formula & system & method & shortest Zn-Zn distance within the cluster [Å] & shortest distance to a surface N atom [Å] & net Bader charge on the cluster [e] & net Hirshfeld spin moment on the cluster [μB] & adhesion energy against the free cluster frozen in this shape (positive if bound) [eV] \\
\hline
Zn_3 cluster on the clean ZrN(100) surface & lowest flat-lying form & r²SCAN+rVV10 & 2.45 & 2.17 & -0.83 & 0.0 & 3.21 \\